compound  symmetry  system  method  remark  surface energy [J/m²]
monoclinic SrCa3Sn4O12 (101) surface  #6  -  r2SCAN  -  1.4
orthorhombic NbRhSi (210) surface  #62  -  r2SCAN  -  2.4
orthorhombic HgZn4Se4S (100) surface  #44  -  r2SCAN  -  0.4
AlSiCN  P3m1  (01-13) surface  PBEsol  may be polar  2.9
monoclinic C6N4 (tetracyanoethylene)  #14  (100) face  r²SCAN+rVV10  -  0.1
monoclinic FeCo6 (40-1) surface  #12  -  r2SCAN  -  2.5
orthorhombic Ni4Si (131) surface  #65  -  r2SCAN  -  2.2
tetragonal Cu4ZrTe4 (105) surface  #121  -  r2SCAN  -  0.5
tetragonal Sc2TiPt3 (103) surface  #123  -  r2SCAN  -  1.3
monoclinic Ba3LaO4 (31-1) surface  #12  -  r2SCAN  -  0.4
orthorhombic ZrVMo (011) surface  #74  -  r2SCAN  -  2.5
orthorhombic LiPdCd3 (010) surface  #63  -  r2SCAN  -  0.7
cubic PdP4F12 (211) surface  #217  -  r²SCAN+rVV10  -  0.1
triclinic Ta3Ni7 (10-1) surface  #2  nonmagnetic calculation  r2SCAN  -  2.6
monoclinic SrRhPb (001) surface  #12  -  r2SCAN  -  0.6
Cd2ZnTe3  Cc  (22-1) surface  r2SCAN  -  0.4